Computed values

[r2SCAN on r2SCAN+rVV10 geometries] unfunctionalized (0001) face of hexagonal La2O3, Ru atom (bonded to 4 O, and to O of the surface) of intact adsorbed RuO4, surface coverage 0.83 nm⁻²: Bader charge of Ru (ground state) = 2.23 e
[r2SCAN on r2SCAN+rVV10 geometries] hydroxylated (-111) facet of m-HfO2 bearing 2.3 terminal and 2.3 bridging OH groups plus 2.3 adsorbed H2O per nm², Ru atom (bonded to 4 O, and to 2 O of the surface) of intact adsorbed RuO4, surface coverage 0.76 nm⁻² (remark: a bond of the surface opens): Bader charge of Ru (ground state) = 2.26 e
[r2SCAN on r2SCAN+rVV10 geometries] Si(110) slab with every first-layer Si singly terminated by H, Ru atom (in HO4Ru; bonded to H and 4 O, and to 2 Si of the surface) of reacted RuO4 (split into HO3Ru (with H from the slab, on Si) and O (on Si)), surface coverage 0.80 nm⁻² (remark: other products may be lower): Bader charge of Ru (ground state) = 0.68 e, Bader charge of Ru (with the core hole, counting its charge) = 0.35 e, adsorbate's gain of Bader electrons with the core hole (which overstates the charge transfer) = 0.90
[r2SCAN on r2SCAN+rVV10 geometries] clean (110)-oriented RuAl surface, surface Ru atom (bonded to 6 Al and 4 Ru, and to Ru of the adsorbate; 0.1 Å above the adsorbate-free surface's top heavy atom; Ru-Al 2.53 to 2.63 Å, Ru-Ru 2.98 to 3.10 Å, Ru-adsorbate Ru 3.02 Å) beside intact adsorbed (benzene)(1,3-cyclohexadiene)ruthenium, surface coverage 1.00 nm⁻² (remark: partly dissociated, with a bond stretched by over 18%; at best metastable, as a reacted form is lower): Bader charge of Ru (ground state) = -1.59 e, Bader charge of Ru (with the core hole, counting its charge) = -1.44 e
[r2SCAN] interstitial Ru in amorphous SnO2, in charge state +4, mean value across supercells (remark: a learned potential made the glass; charge or spin leaves the guest in some cells): Bader charge of Ru (at the start of migration) = 2.09 e, net spin moment (at the start of migration) = 2 μB, distance from Ru to its nearest atom (at the start of migration) = 1.77 Å, strain energy of the glass (at the start of migration) = 8.84 eV
[r2SCAN on r2SCAN+rVV10 geometries] bare Ru(0001), surface Ru atom (bonded to 9 Ru, and to Cl of the adsorbate; level with the adsorbate-free surface's top heavy atom; one of 5 alike) beside the adsorbed product of the step SiCl4 → SiCl3* + Cl*, coverage 0.99 per nm² (remark: the product may have lower forms): Bader charge of Ru (ground state) = 0.08 e, Bader charge of Ru (with the core hole, counting its charge) = -0.20 e, range of the initial-state Ru 3d5/2 shifts over the like atoms (highest less lowest) = 0.05 eV
[r2SCAN] titanium monosilicide (TiSi) in Pnma, No. 62, interstitial Ru (Ru_i) diffusion, b < c < a: Bader charge of Ru (in the lowest state) = -1.49 e, magnetic moment of Ru (in the lowest state) = 0 μB, relaxation volume (in the lowest state) = 22.8 Å³, shortest Ru-Si distance (in the lowest state) = 2.32 Å, shortest Ru-Ti distance (in the lowest state) = 2.35 Å
[r2SCAN] interstitial Ru in amorphous Y2O3, q = +1, ensemble mean over amorphous models, lowest-energy site in each (remark: a learned potential made the glass): Bader charge of Ru = 0.51 e, net spin moment = 1 μB
[r2SCAN] titanium disilicide (TiSi2) in Cmcm, No. 63, Ru diffusion via vacancies, on the Ti site, paired with a V_Ti, axes a < c < b: Bader charge of Ru (at the transition state) = -1.31 e, magnetic moment of Ru (at the transition state) = 0 μB, relaxation volume (at the transition state) = 11.9 Å³, shortest Ru-Si distance (at the transition state) = 2.26 Å, shortest Ru-Ti distance (at the transition state) = 2.90 Å
[r2SCAN on r2SCAN+rVV10 geometries] amorphous Al2O3 with 7.2 OH per nm², Ru atom (in a molecule with no bond to the surface; bonded to 7 C) of intact adsorbed tricarbonyl(1,3-cyclohexadiene)ruthenium, coverage 0.90 per nm² (remark: one small patch, and a learned potential made the glass; the surface is metastable, as it has a lower form): Bader charge of Ru (ground state) = 0.73 e, Bader charge of Ru (with the core hole, counting its charge) = 0.35 e, adsorbate's gain of Bader electrons with the core hole (which overstates the charge transfer) = 0.06
[r2SCAN] N5Ta4 in I4/m, No. 87, Ru at an interstitial site: Bader charge of Ru = 0.87 e, magnetic moment of Ru = 0 μB, relaxation volume = 5.6 Å³, shortest Ru-N distance = 2.18 Å